DFT results

crystal & system & method & remark & energy of mixing from CdGeBr6 and CdGeCl6 as such sheets [meV/atom] \\
\hline
CdGeBrCl5 & sheet & PBEsol & doubtful: the cell and its end members may not have kept one structure & 1.041 \\